Computed values

DFT-r2SCAN gives the Σ59 (553)[1-10] symmetric tilt grain boundary in fcc Cu (pulled along its normal at 0 K with the lateral lattice held, 50-site bicrystal 2.5 Å across at its narrowest with boundaries 12 Å apart, 450 eV cutoff, strain counted from the clean bicrystal's length, tension positive) (remark: not fully relaxed; a rearranged structure's, as it has already given way in part) a normal stress (at 15% strain) of 8.7 GPa.